We ran PBEsol on the (001) surface plane of epsilon-FeSi (4.4-Å-thick slab) (remark: doubtful) and found that its surface formation energy is 2.56 J/m2.
We ran PBEsol on a (001) film of Cr (about 10 Å thick, with Mn for the outermost Cr) (remark: doubtful) and found that its average distance from each atom to its closest neighbor is 2.438 Å, its thickness between the outermost atoms is 8.496 Å and its first-neighbor distance from a substitutional site to the film's host atoms is 2.438 Å.
When the (11-20) surface plane of CaCd2P2 [P-3m1, trigonal] (8.6-Å-thick slab) is calculated with PBE0@PBE, the CBM depth below vacuum is 3.04 eV.
When Al5InN6 [P2/m, monoclinic] is calculated with PBE0@PBE, the calculated widest DOS gap near the Fermi level E_F is 5.469 eV and the calculated gap between the highest occupied and lowest unoccupied levels is 5.469 eV.
When As15Te [Cm, monoclinic] (large pair separation) is calculated with PBEsol+D3(BJ), the calculated gap between the highest occupied and lowest unoccupied levels is 0.000 eV.
When the (100) surface plane of LiYAlSi2 [Imm2, orthorhombic] (4.0-Å-thick slab) is calculated with PBEsol (remark: doubtful: it includes the strain energy of another functional's geometry), the surface formation energy is 1.10 J/m2.
When RuPd2NiGe2 [P-4m2, tetragonal] is calculated with PET-OMat-S (machine-learned potential), the wavenumber of the lowest-lying optical phonon at the Brillouin zone centre (negative if imaginary) is 68.74 cm⁻¹.
We ran r²SCAN on a neutral vacancy on the C sublattice (next to 3 Si and 1 Sn) in GeSi2C2Sn [Cm, monoclinic] (cell size N_atoms = 36) and found that its electronic DOS in a window of about ±0.4 eV centered on the Fermi energy is 0.139 states/eV per atom.
We ran PW91 on neutral antisite Ga on the Al sublattice (site 2 of 2) in InGaAl2O6 [R3, rhombohedral] (cell size N_atoms = 40) and found that its calculated widest DOS gap near the Fermi level E_F is 2.843 eV and its calculated gap between the highest occupied and lowest unoccupied levels is 2.843 eV.
When a sheet of SnSO4 [Pnma] (1 layer) is calculated with r²SCAN+rVV10, the CBM depth below vacuum is 3.68 eV.
When a neutral vacancy on the Ge sublattice (6-fold site) in γ-Ge3N4 (28-atom supercell, Ge-rich conditions) is calculated with PBE+D3 (remark: doubtful: it includes the strain energy of another functional's geometry), the formation enthalpy is 7.62 eV.
When the (110) surface plane of zinc-blende HgTe (9.2-Å-thick slab) is calculated with PW91, the CBM depth below vacuum is 4.15 eV. Measurements on HgTe (F-43m) find an electron affinity of 5.5 eV.